Calculated properties

Within PET-OMAD-S (machine-learned potential), B4P3Bi (I-42m) (remark: without LO-TO splitting) is found to have a highest zone-center phonon frequency of 769 cm-1.
Within MEAM (force field), MnFe6Ni (Pmm2, no. 25) (remark: without LO-TO splitting) is found to have a highest zone-center phonon frequency of 288 cm-1.
MnFe2Co (I4/mmm, no. 139) was studied in DFT-PBEsol (remark: doubtful; without LO-TO splitting), where its highest zone-center phonon frequency equals 263 cm-1.
Within HISS, TiNb2In (P42/mmc) (remark: without LO-TO splitting) is found to have a highest zone-center phonon frequency of 313 cm-1.